MACE-MPA-0 (machine-learned potential) predicts that the (100) surface of Ti2CoAuGe2 [Pmn21] (7.6 Å film) has a surface energy of 1.5 J/m2. PBE predicts that a Cr substitutional on Co in HT-LiCoO2 (under +2% of biaxial strain in the (0001) plane, 1 in 13) (remark: doubtful) has a substitution energy of -2.3 eV. PBE predicts that the (010) surface of CdZnO2 [Pmn21] (12.2 Å film) has a work function of 5.5 eV. PBE predicts that the (001) surface plane of face-centered cubic Co (14.1 Å film) has a work function of 4.6 eV. In experiments on Co (fcc, Fm-3m), the work function is 5 eV. LDA gives Pt1 S4 Ti1 [P-3m1, trigonal] a density of states within about 0.4 eV of the Fermi level of 0.233 states/eV per atom. PBE predicts that the (11-20) surface plane of As1 Ga2 N1 [P3m1, trigonal] (5.4 Å film) has an electron affinity of 4.6 eV. HSE06 predicts that a sheet of BN has a computed band gap of 5.6 eV. PBEsol gives the (010) surface plane of Co1 Ni1 Pt1 [Imm2, orthorhombic] (3.6 Å film) a net moment of 1.1 μB/atom. r2SCAN gives the (100) surface of alpha-cristobalite-like CO2 [P41212] (4.0 Å film) an ionization energy of 8.3 eV. PBE gives a Bi substitutional on Ti in Hf3 N2 Ti1 [Cc, monoclinic] (1 in 6) a lattice constant a of 6.407 Å, a lattice constant b of 11.00 Å, a lattice constant c of 6.050 Å, a mean distance from the doped site to its 3 nearest neighbours of 2.605 Å and a change in volume per atom of 1.960 %. HSE06 gives the (010) surface plane of As1 In3 P1 Sb1 [Cm, monoclinic] (4.4 Å film) an ionization energy of 5.5 eV. r2SCAN gives orthorhombic BaCeO3 [Pnma, orthorhombic] a computed band gap of 2.5 eV. Experimentally, it has a band gap of 3.2 eV (perovskite). r2SCAN gives a neutral B monovacancy in B1 Be2 F2 O3 Rb1 [R32, rhombohedral] (36-atom cell) a net spin moment of the cell of 3 μB and a largest spin moment on one atom of 0.698 μB. PBEsol predicts that Al1 Co2 Fe1 [Fm-3m, cubic] (remark: doubtful: the average over energy may be far from the value at the Fermi level itself, and can even change the other way) has a spin polarisation near the Fermi level of -4.14 %. PBE gives Co3Sn2S2 [R-3m] (remark: doubtful: it includes the strain energy of another functional's geometry) an energy of formation of -0.3 eV/atom. PBE predicts that Ca1 O6 Sr1 Ti1 Zr1 [I-4, tetragonal] (remark: doubtful: the cell and its end members may not have kept one structure) has an energy of mixing from Sr2ZrTiO6 and Ca2ZrTiO6 in the I4/m structure of 2.593 meV/atom.